h-boron nitride, rhodium incorporated on the boron sublattice (Rh_B)
functional: DD-RSH-CAM
nearest-neighbour Rh–N distance, charge state +2: 1.82 Å
Δr(Rh) from the lattice site, q = +2: 1.05 Å
nearest-neighbour Rh–N distance, charge state +1: 1.85 Å
Δr(Rh) from the lattice site, q = +1: 1.06 Å
nearest-neighbour Rh–N distance, charge state 0: 1.90 Å
Δr(Rh) from the lattice site, q = 0: 1.12 Å

α-Si3N4 (P31c), Rh on Si's site, on the 6c site with 4 N neighbours at a mean 1.74 Å
functional: HSE
remark: this charge state isn't settled
nearest-neighbour Rh–N distance, charge state +1: 1.81 Å
Δr(Rh) from the lattice site, q = +1: 0.32 Å
nearest-neighbour Rh–N distance, charge state 0: 1.85 Å
Δr(Rh) from the lattice site, q = 0: 0.34 Å
nearest-neighbour Rh–N distance, charge state -1: 1.92 Å
Δr(Rh) from the lattice site, q = -1: 0.33 Å